| Compound | System | Method | Remark | Result |
|---|---|---|---|---|
| PdAs2/ZnSe(001) | - | r2SCAN with HSE06 band edges | this method failed its lab check | Schottky barrier height for electrons 1.60 eV; Schottky barrier height for holes 0.69 eV |
| a-Sr0.6Si0.4O1.4 on top of Si | - | r2SCAN with hybrid band edges | a learned potential made the glass; this method failed its lab check | conduction-edge offset (insulator relative to the semiconductor) 1.841 eV; valence-edge offset (hole barrier) 3.411 eV |
| BeCu/GaN(000-1) | - | r2SCAN with HSE06 band edges | this method failed its lab check | Schottky barrier height for electrons 1.15 eV; Schottky barrier height for holes 2.00 eV |
| Sn(110) contact on HfS2(0001) | - | r2SCAN+rVV10 with HSE06 band edges | this method failed a lab check: a barrier's change between two metals on one substrate | Schottky barrier height for electrons 0.27 eV; Schottky barrier height for holes 1.58 eV |
| Ni3Se2(01-12) contact on SrO2(001) | - | r2SCAN+rVV10 with HSE06 band edges | this method failed a lab check: a barrier's change between two metals on one substrate | Schottky barrier height for electrons 3.48 eV; Schottky barrier height for holes 1.23 eV |
| ReSi/Si(111), with N segregation | - | r2SCAN with HSE06 band edges | this method failed its lab check | Schottky barrier height for electrons 0.32 eV; Schottky barrier height for holes 0.80 eV |
| RhSb/Ge(110) | - | r2SCAN with HSE06 band edges | this method failed its lab check | Schottky barrier height for electrons 0.68 eV; Schottky barrier height for holes -0.03 eV |
| WB/Si(110) | - | r2SCAN with HSE06 band edges | this method failed its lab check | Schottky barrier height for electrons 0.46 eV; Schottky barrier height for holes 0.66 eV |
| BaGe6/Si(001) | - | r2SCAN with HSE06 band edges | - | Schottky barrier height for electrons 0.59 eV; Schottky barrier height for holes 0.53 eV |
| NbB2/Si(001) | - | r2SCAN with HSE06 band edges | this method failed its lab check | Schottky barrier height for electrons 0.42 eV; Schottky barrier height for holes 0.70 eV |
| NbRh3/AlN(000-1) | - | r2SCAN with HSE06 band edges | this method failed its lab check | Schottky barrier height for electrons 2.43 eV; Schottky barrier height for holes 3.18 eV |
| LaPt2(100) contact on SnO(001) | - | r2SCAN+rVV10 with HSE06 band edges | this method failed a lab check: a barrier's change between two metals on one substrate | Schottky barrier height for electrons -0.19 eV; Schottky barrier height for holes 0.43 eV |
| NiSi on AlN(10-10) | - | r2SCAN with HSE06 band edges | this method failed its lab check | Schottky barrier height for electrons 2.48 eV; Schottky barrier height for holes 3.13 eV |
| VPt2/GaN(000-1) | - | r2SCAN with HSE06 band edges | this method failed its lab check | Schottky barrier height for electrons 0.63 eV; Schottky barrier height for holes 2.52 eV |
| HfC/ZnSe(001) | - | r2SCAN with HSE06 band edges | this method failed a lab check: a barrier's change between two contacts on one III–V crystal; this method failed a lab check: a barrier's change between two nitrides or other such compounds on Si or Ge | Schottky barrier height for electrons 0.67 eV; Schottky barrier height for holes 1.62 eV |
| MgCu2(111) contact on HfS2(0001) | - | r2SCAN+rVV10 with HSE06 band edges | this method failed a lab check: a barrier's change between two metals on one substrate | Schottky barrier height for electrons 0.23 eV; Schottky barrier height for holes 1.62 eV |
| RuAl/AlGaN2(0001) | - | r2SCAN with HSE06 band edges | this method failed its lab check | Schottky barrier height for electrons 2.25 eV; Schottky barrier height for holes 1.93 eV |
| a-Hf0.7Ga0.3O1.85 on top of Ga2AsP | - | r2SCAN with hybrid band edges | a learned potential made the glass; this method failed its lab check | conduction-edge offset (insulator relative to the semiconductor) 1.272 eV; valence-edge offset (hole barrier) 2.881 eV |
| Co(0001) on LaGaO3(100) | - | r2SCAN+rVV10 with HSE06 band edges | - | Schottky barrier height for electrons 2.02 eV |
| NiGa/AlGaAs2(001) | - | r2SCAN with HSE06 band edges | this method failed a lab check: a barrier's change between two contacts on one III–V crystal; this method failed a lab check: a barrier's change between two nitrides or other such compounds on Si or Ge | Schottky barrier height for electrons 1.03 eV; Schottky barrier height for holes 0.71 eV |
| Ta2AlC/AlSb(001) | - | r2SCAN with HSE06 band edges | this method failed its lab check | Schottky barrier height for electrons 0.68 eV; Schottky barrier height for holes 0.89 eV |
| Te-for-Ge/Si substitution at the CoSi2(001)/Si0.5Ge0.5(001) heterointerface | areal density 1.62 × 10¹⁴ cm⁻² | r2SCAN | a lone dopant may differ; an idealized interface; this method failed its lab check | n-type Schottky barrier height 0.31 eV; Schottky barrier height to p-type material, φBp 0.29 eV |
| a-Nd0.9Al0.1O1.5 on top of GaN | - | r2SCAN with hybrid band edges | a learned potential made the glass; this method failed a lab check: barrier for electrons; 4f levels left out | conduction-edge offset (insulator relative to the semiconductor) 1.849 eV |
| VIr on c-BN(110) | - | r2SCAN with HSE06 band edges | this method failed its lab check | Schottky barrier height for electrons 3.04 eV; Schottky barrier height for holes 2.74 eV |
| TiAlN2(001) [rock salt (100)] contact on Ca2GeO4(101) | - | r2SCAN+rVV10 with HSE06 band edges | this method failed a lab check: a barrier's change between two metals on one substrate | Schottky barrier height for electrons 0.28 eV; Schottky barrier height for holes 5.17 eV |
| Hf2Si/AlN(10-10) | - | r2SCAN with HSE06 band edges | this method failed its lab check | Schottky barrier height for electrons 2.43 eV; Schottky barrier height for holes 3.18 eV |
| TiAl(101) on layered boron nitride-type BN(0001) | - | r2SCAN+rVV10 with HSE06 band edges | - | Schottky barrier height for electrons 3.14 eV |
| Pd3Sn(111) contact on Li2O(111) | - | r2SCAN+rVV10 with HSE06 band edges | this method failed a lab check: a barrier's change between two metals on one substrate | Schottky barrier height for electrons 4.89 eV; Schottky barrier height for holes 1.77 eV |
| LaRh3/GaAs(001) | - | r2SCAN with HSE06 band edges | this method failed its lab check | Schottky barrier height for electrons 0.60 eV; Schottky barrier height for holes 0.63 eV |
| HfB12(110) contact on AlInAs2(100) [zincblende (110)] | - | r2SCAN+rVV10 with HSE06 band edges | this method failed a lab check: a barrier's change between two metals on one substrate | Schottky barrier height for electrons 0.98 eV; Schottky barrier height for holes 0.42 eV |
| Co in place of Pt at the interface of PtSi(001) on Si(001) | 0.84×10¹⁴ per cm² | r2SCAN | the Fermi level reaches a band edge; an idealized interface; this method failed its lab check | n-type Schottky barrier height 0.74 eV; Schottky barrier height to p-type material, φBp 0.04 eV |
| Ir3Si4(100) contact on Pr2O2Te(101) | - | r2SCAN+rVV10 with HSE06 band edges | this method failed a lab check: a barrier's change between two metals on one substrate; 4f levels left out | Schottky barrier height for electrons 1.15 eV; Schottky barrier height for holes 1.10 eV |